Computed values

Calculations on AlH(CH3)Cl surface species on a Ni2Al3(10-11) slab with aluminum termination with r2SCAN+rVV10//rev-vdW-DF2 (remark: the same calculation in rev-vdW-DF2 missed its lab check) yield an energy of adsorption (negative = exothermic) of -2.44 eV and a formation energy relative to Al(s), CH4(g), HCl(g) and H2(g) of -2.39 eV.

With rev-vdW-DF2//r2SCAN+rVV10, we obtain for MoCl5 on substrate-free monolayer h-BN (molecular adsorption, coverage 0.74 nm⁻²) (remark: not checked against measurements) an adsorption energy, defined as E(adsorbate/surface) − E(surface) − E(free adsorbate) of -0.46 eV.

With rev-vdW-DF2//r2SCAN+rVV10, we obtain for SiH2Cl2 adsorbate on hydroxylated α-phase Al2O3(1-102) with surface densities of 4.1 nm⁻² terminal OH and 4.1 nm⁻² bridging OH (molecular adsorption, coverage 0.82 nm⁻²) (remark: not checked against measurements; at best metastable, as a reacted form is lower in r2SCAN+rVV10) an adsorption energy, defined as E(adsorbate/surface) − E(surface) − E(free adsorbate) of -1.33 eV.

Calculations on WO2Cl2 adsorbed at 4.8 CH3 nm⁻² precoverage on the Si-terminated tetragonal WSi2(112) surface (A = 1.24 nm²) with optB88-vdW//rev-vdW-DF2 (remark: the same calculation in rev-vdW-DF2 missed its lab check on clean surfaces; the surface itself rearranges; the layer rearranges into a higher form than its reference, and a lower one may exist) yield an energy of adsorption (negative = exothermic) of -1.27 eV.

With rev-vdW-DF2//r2SCAN+rVV10, we obtain for MoO2Cl2 on 4H-SiC(000-1) terminated by one H atom per surface C atom (molecular adsorption, coverage 1.02 nm⁻²) (remark: not checked against measurements; the gap nearly closes, so it's sensitive to the cell and method) an adsorption energy, defined as E(adsorbate/surface) − E(surface) − E(free adsorbate) of -0.36 eV.

With r2SCAN+rVV10//rev-vdW-DF2, we obtain for Al(CH3)2Cl adsorbed on Al/Sc-terminated Al3Sc(111) precovered with 2.5 acac per nm² (2.03 nm² cell, acac: acetylacetonate) (remark: the same calculation in rev-vdW-DF2 missed its lab check on clean surfaces) an energy of adsorption (negative = exothermic) of -1.25 eV.

With optB88-vdW//rev-vdW-DF2, we obtain for adsorbed SiH2Cl2 on the Si-terminated (10-12) surface of NbSi2 at a preadsorbed Si coverage of 13.7 atoms nm⁻² (A = 1.53 nm²) (remark: the same calculation in rev-vdW-DF2 missed its lab check on clean surfaces; the layer has a lower arrangement that the search missed) an energy of adsorption (negative = exothermic) of -0.54 eV.

With optB88-vdW//rev-vdW-DF2, we obtain for Cl(ads) on Ir(111) predosed with N to 3.9 atoms per nm² (A = 1.03 nm²) (remark: the same calculation in rev-vdW-DF2 missed its lab check on clean surfaces) an energy of adsorption (negative = exothermic) of -2.79 eV and a change in adsorption energy relative to the clean surface (positive = weaker binding) of 0.33 eV.